DFT results

compound, system, method, mode frequency (harmonic) [cm^-1]
sphalerite-type CdTe, "H–H complex (H_i–H_i), charge 0, D2d symmetry, local vibrational mode: the 4th highest of 5, a hindered rotation of H2, far from harmonic, degenerate", r²SCAN, 180